Q: What does DFT (r2SCAN) give for the 193Ir Mössbauer parameters of Ca<sub>4</sub>IrZn [C2/c]?
A: The quadrupole splitting (Ir) is -4.79 mm/s, the field gradient Vzz (Ir) is -31.1 ×10²¹ V/m² and the field gradient's asymmetry (Ir) is 0.03.

Q: What does DFT (r2SCAN) give for the 193Ir Mössbauer parameters of La<sub>6</sub>Rh<sub>2</sub>IrN [R3]?
A: The quadrupole splitting (Ir) is -1.62 mm/s, the field gradient Vzz (Ir) is -10.5 ×10²¹ V/m² and the field gradient's asymmetry (Ir) is 0.00.

Q: What does DFT (r2SCAN) give for the 193Ir Mössbauer spectrum of CoIr [I41/amd]?
A: The quadrupole splitting (Ir) is -0.38 mm/s, the field gradient Vzz (Ir) is -2.48 ×10²¹ V/m² and the field gradient's asymmetry (Ir) is 0.00.

Task: estimate the DFT (r2SCAN) result for the 197Au Mössbauer parameters of Sr<sub>2</sub>Pd<sub>3</sub>AuAl<sub>4</sub> [P-4m2].
Answer: quadrupole splitting (Au) 1.84 mm/s, field gradient Vzz (Au) 17.3 ×10²¹ V/m² and field gradient's asymmetry (Au) 0.00

Q: What does r²SCAN+rVV10 give for the 197Au Mössbauer parameters of BaAu<sub>2</sub>SbSe<sub>4</sub> [I222]?
A: The quadrupole splitting (Au) is -4.17 mm/s, the field gradient Vzz (Au) is -39.2 ×10²¹ V/m² and the field gradient's asymmetry (Au) is 0.12.

Task: estimate the DFT (r2SCAN) result for the 193Ir Mössbauer parameters of Sr<sub>3</sub>Ir<sub>2</sub>Ga<sub>3</sub> [Cmcm].
Answer: quadrupole splitting (Ir) -1.54 mm/s, field gradient Vzz (Ir) -9.78 ×10²¹ V/m² and field gradient's asymmetry (Ir) 0.38

Q: What does DFT (r2SCAN) give for the 193Ir Mössbauer parameters of Ti<sub>3</sub>Ir<sub>2</sub>CuGa<sub>2</sub>Al [Amm2]?
A: The quadrupole splitting (Ir) is 2.83 mm/s, the field gradient Vzz (Ir) is 18.0 ×10²¹ V/m² and the field gradient's asymmetry (Ir) is 0.35.

Task: estimate the DFT (r2SCAN) result for the 193Ir Mössbauer parameters of AlCrIrO<sub>6</sub> [P4<sub>2</sub>nm].
Answer: quadrupole splitting (Ir) -5.21 mm/s, field gradient Vzz (Ir) -30.2 ×10²¹ V/m² and field gradient's asymmetry (Ir) 0.87

Task: estimate the DFT (r2SCAN) result for the 193Ir Mössbauer parameters of WFeIr<sub>2</sub> [Pmmm].
Answer: quadrupole splitting (Ir) 1.06 mm/s, field gradient Vzz (Ir) 6.78 ×10²¹ V/m² and field gradient's asymmetry (Ir) 0.29

Task: estimate the DFT (r2SCAN) result for the 193Ir Mössbauer parameters of MgIrIn [Pmmm].
Answer: quadrupole splitting (Ir) -3.05 mm/s, field gradient Vzz (Ir) -18.2 ×10²¹ V/m² and field gradient's asymmetry (Ir) 0.75

Q: What does DFT (r2SCAN) give for the 197Au Mössbauer parameters of La<sub>6</sub>Au<sub>2</sub>C [P2<sub>1</sub>/c]?
A: The quadrupole splitting (Au) is 2.06 mm/s, the field gradient Vzz (Au) is 19.1 ×10²¹ V/m² and the field gradient's asymmetry (Au) is 0.32.

Q: What does DFT (r2SCAN) give for the 197Au Mössbauer parameters of SrMg<sub>2</sub>Au<sub>2</sub> [I4/mmm]?
A: The quadrupole splitting (Au) is -1.80 mm/s, the field gradient Vzz (Au) is -17.0 ×10²¹ V/m² and the field gradient's asymmetry (Au) is 0.00.

Q: What does DFT (r2SCAN) give for the 193Ir Mössbauer parameters of SrIrVO<sub>6</sub> [C2]?
A: The quadrupole splitting (Ir) is 1.07 mm/s, the field gradient Vzz (Ir) is 6.54 ×10²¹ V/m² and the field gradient's asymmetry (Ir) is 0.60.

Q: What does r²SCAN+rVV10 give for the 193Ir Mössbauer spectrum of La4IrPTe2 [P2/m]?
A: The quadrupole splitting (Ir) is 5.71 mm/s, the field gradient Vzz (Ir) is 36.9 ×10²¹ V/m² and the field gradient's asymmetry (Ir) is 0.15.

Q: What does DFT (r2SCAN) give for the 197Au Mössbauer spectrum of Fe2NiAuN [P4/mmm]?
A: The quadrupole splitting (Au) is -0.16 mm/s, the field gradient Vzz (Au) is -1.39 ×10²¹ V/m² and the field gradient's asymmetry (Au) is 0.75.

Task: estimate the r²SCAN+rVV10 result for the 197Au Mössbauer spectrum of K5AuSb2 [R-3m].
Answer: quadrupole splitting (Au) -5.44 mm/s, field gradient Vzz (Au) -51.3 ×10²¹ V/m² and field gradient's asymmetry (Au) 0.00

Task: estimate the DFT (r2SCAN) result for the 193Ir Mössbauer parameters of SrNi<sub>2</sub>Ir [Pmmn].
Answer: quadrupole splitting (Ir) -2.02 mm/s, field gradient Vzz (Ir) -12.7 ×10²¹ V/m² and field gradient's asymmetry (Ir) 0.46

Q: What does DFT (r2SCAN) give for the 193Ir Mössbauer spectrum of SmIrSi3 [I4mm]?
A: The quadrupole splitting (Ir) is -1.55 mm/s, the field gradient Vzz (Ir) is -10.1 ×10²¹ V/m² and the field gradient's asymmetry (Ir) is 0.00.

Q: What does DFT (r2SCAN) give for the 193Ir Mössbauer parameters of Y<sub>3</sub>IrPt<sub>2</sub>Sn<sub>3</sub> [P-62m]?
A: The quadrupole splitting (Ir) is 0.54 mm/s, the field gradient Vzz (Ir) is 3.49 ×10²¹ V/m² and the field gradient's asymmetry (Ir) is 0.00.

Q: What does DFT (r2SCAN) give for the 193Ir Mössbauer parameters of CoNi<sub>2</sub>Ir [P2/m]?
A: The quadrupole splitting (Ir) is 0.84 mm/s, the field gradient Vzz (Ir) is 5.31 ×10²¹ V/m² and the field gradient's asymmetry (Ir) is 0.43.

Task: estimate the DFT (r2SCAN) result for the 197Au Mössbauer parameters of MgPd<sub>8</sub>Au<sub>2</sub> [C2/m].
Answer: quadrupole splitting (Au) -0.09 mm/s, field gradient Vzz (Au) -0.81 ×10²¹ V/m² and field gradient's asymmetry (Au) 0.73

Task: estimate the DFT (r2SCAN) result for the 197Au Mössbauer parameters of Sr<sub>4</sub>Cu<sub>3</sub>Au [Pmm2].
Answer: quadrupole splitting (Au) 1.75 mm/s, field gradient Vzz (Au) 15.6 ×10²¹ V/m² and field gradient's asymmetry (Au) 0.59

Q: What does DFT (r2SCAN) give for the 193Ir Mössbauer parameters of Y<sub>2</sub>IrCu<sub>3</sub>Ga<sub>4</sub> [P-4m2]?
A: The quadrupole splitting (Ir) is -2.10 mm/s, the field gradient Vzz (Ir) is -13.6 ×10²¹ V/m² and the field gradient's asymmetry (Ir) is 0.00.

Task: estimate the DFT (r2SCAN) result for the 193Ir Mössbauer parameters of Mg<sub>8</sub>Ni<sub>2</sub>Ir [C2/m].
Answer: quadrupole splitting (Ir) -1.30 mm/s, field gradient Vzz (Ir) -8.17 ×10²¹ V/m² and field gradient's asymmetry (Ir) 0.47